MoW2Si6 [No. 69], +1.6% uniaxial strain along [010], other dimensions held by DFT-LDA => calculated band gap 0.0 eV